DFT results

1. potassium tin tribromide(100) surface (Cmcm), 4.3 Å thick layer: DFT-LDA electron affinity (EA) 3.03 eV
2. SrVNiAs$_{2}$ (I$\bar{4}$m2): PBEsol+DMFT long-time d-shell moment in the paramagnet (maximum over sites) 1.009 μB, highest instantaneous on-site magnetic moment of the d electrons 2.131 μB
3. YGaI$_{4}$ (C2/m), 2D form, 3 ML: TASK ionization energy 5.39 eV
4. Au$_{2}$Ag (Pnma): vdW-DF-C09 D(E) averaged from about 0.4 eV below to about 0.4 eV above E$_{F}$ 0.263 states/eV per atom
5. CaY$_{2}$Ru(110) surface (P4/mmm), 12.0 Å thick layer: HSE calculated bandgap 0.00 eV
6. Nb7Mn6 (R-3m), (10-11) surface, 4.2 Å film: r²SCAN mean NN distance 2.618 Å, z$_{max}$ − z$_{min}$ of the slab's atomic positions 3.643 Å, minimum interatomic distance 2.518 Å
7. SrNiSnPb$_{2}$ (I4mm): OFR2 D(E) averaged from about 0.4 eV below to about 0.4 eV above E$_{F}$ 0.415 states/eV per atom
8. CdZn$_{2}$O$_{3}$ (Cc), V$_{Cd}^{0}$ center, 36-atom cell, chemical potentials of the pure elements: MACE-MPA-0 (machine-learned potential) defect formation energy 3.62 eV